First-principles data

gamma-Fe2WO6 | r2SCAN+U and HSE06 | electronic dielectric constant: 6.13 | ionic dielectric constant: 34.1 | refraction index: 2.48 | birefringence: 0.112 | reflectance in the transparent region below the gap: 0.180 | electronic dipole polarizability: 14.4 Å³ per formula unit
Sr5P4 (space group Cmce, no. 64), at 300 K | r2SCAN+rVV10 | frequency at 50% cumulative lattice thermal conductivity: 38 cm^-1 | frequency at 90% cumulative lattice thermal conductivity: 118 cm^-1
Bi(TeO3)F (space group Pca2_1, no. 29) | r2SCAN (remark: signs depend on the cell's orientation) | second-order NLO tensor element d33: 5.85 pm/V | second-order NLO tensor element d31: 2.31 pm/V | second-order NLO tensor element d32: 0.89 pm/V
TiSn2O6 (space group P4_2/mnm, no. 136) | r2SCAN | mean atomic volume: 11.5 Å3/atom
K3OCl (space group Pnma, no. 62) | r2SCAN+rVV10 and r2SCAN | electron–LO-phonon coupling constant αe: 3.92 | electron polaron stabilization energy: 126 meV | polaron mass for electrons: 1.1 mₑ | Fröhlich polaron coupling constant for holes: 9.42 | average energy of the polar longitudinal-optic modes: 30 meV
Mg2ZnO3 (space group Cmc21) | r2SCAN | Mg RMS displacement per axis at 0 K: 0.050 Å | Zn RMS displacement per axis at 0 K: 0.042 Å | O RMS displacement per axis at 0 K: 0.054 Å
CuPtTeO6 (space group C2/c) | r2SCAN | √⟨u_a²⟩ of Cu at 298 K: 0.092 Å | √⟨u_b²⟩ of Cu at 298 K: 0.069 Å | rms thermal displacement of Cu atoms parallel to c at 298 K: 0.092 Å | √⟨u_a²⟩ of Pt at 298 K: 0.053 Å | √⟨u_b²⟩ of Pt at 298 K: 0.054 Å | rms thermal displacement of Pt atoms parallel to c at 298 K: 0.069 Å
TaRhSn (space group F-43m), electrons | HSE06 + spin-orbit coupling | Seebeck coefficient α for a doping density of 1e+18/cm³ at 900 K: -638 μV K⁻¹ | Seebeck coefficient α for a doping density of 1e+19/cm³ at 900 K: -441 μV K⁻¹ | Seebeck coefficient α for a doping density of 1e+20/cm³ at 900 K: -253 μV K⁻¹ | Seebeck coefficient α for a doping density of 1e+21/cm³ at 900 K: -124 μV K⁻¹